Simulation summary

O4ScTa in Pnc2, scandium-site hafnium (HfSc), 1 in 4 / PET-OMAD-S (machine-learned potential) / ΔE_sub 0.41 eV
monoclinic HfO2 in P21/c / RPBE (remark: doubtful: it includes the strain energy of another functional's geometry) / formation energy per atom -3.27 eV atom⁻¹ [observed: formation enthalpy = -1144.7 kJ/mol (monoclinic, 298 K)]